DFT results

Crystal  Space group  Theory  Remark  Net moment [μB/atom]
LuCuMg2W4O16  P2/c  HSE06  -  0.00
Nb1 O5 P1  P2_12_12_1  r²SCAN  -  0.00
HfRh4Zn2  Cmmm  r²SCAN  -  0.00
Al6 As4 Be1 Se4  F-43m  r2SCAN+rVV10  -  0.00
SrCa3CdO5  R3m  r²SCAN  -  0.00
Sc10RuSn5N  Cm  r²SCAN  the magnetic order is undecided  0.00
C1 N4 Zr5  R-3m  r²SCAN  -  0.00
Ni1 P6 W1  C2/m  r²SCAN  -  0.00
As6 Cu1 Ga1 Mg1 Sn3  P2_1  r2SCAN+rVV10  -  0.00
Cu1 In1 O8 W2  C2/c  HSEsol  -  0.00
In1 Mg1 Ni1 O6 Rh1  R3  r²SCAN  -  0.00
Ba1 Bi4 K1 Pt1 Rh3  P1  r2SCAN+rVV10  -  0.00
CsLiZnAl2Te5  P2221  HSE06+D3  -  0.00
Au3 O19 Ta7  P6_3/m  HSE06  -  0.00
As4 Cs2 Sc5 Te6 Th3  R-3m  r²SCAN  -  0.00
Ni2 O7 Tb2  Fd-3m  r²SCAN  4f moments left out  0.00
Al1 Fe2 Pt3  Pmmm  r²SCAN  -  1.16
Al1 Co2 Sb1  I4/mmm  r²SCAN  -  0.00
KBa3Sr4Ir4Ta4O24  P-43m  r²SCAN  -  0.00
Al2 Be1 C2  P1  PBEsol  -  0.00
Pt3 Ta1  Pm-3m  PBEsol  -  0.00
Co1 O10 Ta1 Ti3  C2/m  r²SCAN  -  0.00
ordered CsIn0.5Ga0.5F3  Fm-3m  r2SCAN+rVV10  -  0.00
Li2 S2 V1  P-3m1  r2SCAN+rVV10  -  0.00